First-principles data

Si2SSe3 (C2/m)
functional: HSE06+D3
cell volume per atom: 29 Å^3/atom